Task: estimate the OFR2 result for orthorhombic Ca2Sr6NiPd (Amm2) (remark: doubtful: it includes the strain energy of another functional's geometry).
Answer: energy of mixing ΔE_mix (reference states: CaSr3Pd and CaSr3Ni, both in space group I4mm) 0.381 meV/atom